Relaxed structures from a DFT study of Hg on Zn's site at the intrinsic stacking fault on (111) in ZnS (F-43m)

They can include metastable forms and reference structures, such as a clean host or a free molecule. Learned potentials proposed many of the starting structures, and made any amorphous part.

A guest at one site (HgS96Zn95), relaxed in r2SCAN:
192
Lattice="11.4345 -6.6017 0 0 13.2034 0 0 0 24.9151" pbc="T T T"
S 5.718 -3.301 2.325
S 9.53 -3.297 2.326
S 3.813 -0.001 2.326
S 7.623 0.001 2.329
S 1.905 3.304 2.326
S 5.716 3.301 2.325
S 9.526 3.301 2.326
S 0 6.603 2.325
S 3.811 6.602 2.329
S 7.621 6.6 2.326
S 1.908 9.903 2.326
S 0 0.001 2.512
Zn 7.624 -4.401 3.103
Zn 1.933 -1.115 3.145
Zn 5.719 -1.101 3.107
Zn 9.529 -1.097 3.107
Zn 0 2.233 3.145
Zn 3.81 2.201 3.103
Zn 7.621 2.201 3.107
Zn 1.905 5.504 3.107
Zn 5.715 5.501 3.107
Zn 9.501 5.486 3.145
Zn 0 8.804 3.103
Zn 3.814 8.802 3.107
S 7.625 -4.401 5.438
S 5.72 -1.102 5.441
S 9.53 -1.096 5.441
S 3.81 2.2 5.438
S 7.619 2.2 5.441
S 1.905 5.506 5.441
S 5.715 5.5 5.441
S 0 8.805 5.438
S 3.815 8.802 5.441
S 1.92 -1.108 5.474
S 0 2.217 5.474
S 9.515 5.494 5.474
Zn 9.527 -5.5 6.225
Zn 3.825 -2.207 6.234
Zn 7.626 -2.201 6.216
Zn 1.907 1.102 6.225
Zn 5.715 1.099 6.216
Zn 9.528 1.105 6.216
Zn 0 4.417 6.234
Zn 3.808 4.401 6.216
Zn 7.61 4.394 6.234
Zn 1.907 7.706 6.216
Zn 5.72 7.7 6.216
Zn 0 11.002 6.225
S 7.624 -2.2 8.55
S 5.716 1.1 8.55
S 9.528 1.103 8.55
S 3.81 4.402 8.55
S 1.906 7.704 8.55
S 5.718 7.702 8.55
S 9.527 -5.5 8.558
S 3.817 -2.203 8.563
S 1.907 1.102 8.558
S 0 4.409 8.563
S 7.617 4.399 8.563
S 0 11.002 8.558
Zn 5.723 -3.304 9.337
Zn 9.529 -3.299 9.335
Zn 0 0.001 9.335
Zn 3.813 0 9.335
Zn 7.623 0.001 9.33
Zn 1.906 3.303 9.335
Zn 5.711 3.298 9.337
Zn 9.528 3.301 9.335
Zn 0 6.609 9.337
Zn 3.811 6.603 9.33
Zn 7.622 6.602 9.335
Zn 1.907 9.903 9.335
S 5.719 -3.301 11.672
S 9.528 -3.3 11.671
S 0 0.001 11.671
S 3.812 0.001 11.671
S 7.623 0.001 11.668
S 1.906 3.302 11.671
S 5.715 3.3 11.672
S 9.529 3.301 11.671
S 0 6.605 11.672
S 3.811 6.602 11.668
S 7.622 6.603 11.671
S 1.906 9.903 11.671
Zn 3.812 -2.2 12.449
Zn 0 4.402 12.449
Zn 7.623 4.402 12.449
Zn 9.529 -5.501 12.452
Zn 7.624 -2.198 12.453
Zn 1.906 1.101 12.452
Zn 5.718 1.1 12.453
Zn 9.527 1.101 12.453
Zn 3.811 4.403 12.453
Zn 1.907 7.703 12.453
Zn 5.716 7.702 12.453
Zn 0 11.004 12.452
S 9.529 -5.501 14.788
S 3.81 -2.199 14.784
S 7.622 -2.199 14.789
S 1.906 1.101 14.788
S 5.718 1.101 14.789
S 9.528 1.1 14.789
S 0 4.4 14.784
S 3.812 4.403 14.789
S 7.625 4.403 14.784
S 1.906 7.702 14.789
S 5.716 7.703 14.789
S 0 11.004 14.788
Zn 5.714 -3.298 15.56
Zn 9.529 -3.3 15.563
Zn 0 0.001 15.565
Zn 3.811 0 15.563
Zn 7.623 0.001 15.569
Zn 1.905 3.302 15.563
Zn 5.72 3.303 15.56
Zn 9.528 3.302 15.563
Zn 0 6.599 15.56
Zn 3.811 6.602 15.569
Zn 7.623 6.602 15.563
Zn 1.906 9.903 15.563
S 5.707 -3.295 17.891
S 9.528 -3.301 17.895
S 0 0.001 17.898
S 3.811 0.002 17.895
S 7.623 0.001 17.902
S 1.907 3.3 17.895
S 5.727 3.307 17.891
S 9.53 3.301 17.895
S 0 6.591 17.891
S 3.811 6.602 17.902
S 7.624 6.604 17.895
S 1.904 9.903 17.895
Zn 7.613 -4.395 18.656
Zn 1.906 -1.1 18.672
Zn 5.714 -1.097 18.676
Zn 9.528 -1.103 18.676
Zn 0 2.202 18.672
Zn 3.822 2.207 18.656
Zn 7.627 2.202 18.676
Zn 1.907 5.498 18.676
Zn 5.72 5.505 18.676
Zn 9.528 5.502 18.672
Zn 0 8.791 18.656
Zn 3.808 8.804 18.676
S 7.599 -4.387 20.984
S 1.904 -1.098 21.007
S 5.71 -1.094 21.01
S 9.527 -1.108 21.01
S 0 2.199 21.007
S 3.835 2.215 20.984
S 7.631 2.204 21.01
S 1.907 5.494 21.01
S 5.724 5.508 21.01
S 9.531 5.503 21.007
S 0 8.776 20.984
S 3.803 8.806 21.01
Zn 9.505 -5.487 21.745
Zn 1.929 1.115 21.745
Zn 0 10.976 21.745
Zn 3.808 -2.198 21.791
Zn 7.615 -2.196 21.785
Zn 5.724 1.106 21.785
Zn 9.529 1.092 21.785
Zn 0 4.397 21.79
Zn 3.819 4.406 21.785
Zn 7.627 4.404 21.79
Zn 1.905 7.694 21.785
Zn 5.71 7.708 21.785
S 9.381 -5.415 24.062
S 3.806 -2.196 24.126
S 7.599 -2.182 24.12
S 5.744 1.113 24.12
S 9.525 1.072 24.12
S 2.053 1.186 24.062
S 0 4.395 24.126
S 3.835 4.42 24.12
S 7.629 4.405 24.126
S 1.909 7.673 24.12
S 5.69 7.714 24.12
S 0 10.833 24.062
Zn 5.71 -3.296 24.906
Zn 9.506 -3.26 24.907
Hg 0 0.001 24.908
Zn 3.857 0 24.907
Zn 7.623 0.001 24.91
Zn 1.928 3.342 24.907
Zn 5.724 3.306 24.906
Zn 9.505 3.262 24.907
Zn 0 6.594 24.906
Zn 3.811 6.603 24.91
Zn 7.577 6.602 24.907
Zn 1.929 9.864 24.907
